- LiLu4InS8 (space group F-43m, no. 216): DFT (PBEsol) density 5.545 g/cm3, avg. NN distance rNN 2.512 Å, a-axis lattice constant 10.89 Å, ⟨dNN⟩ (In site, 4-fold coordination) 2.487 Å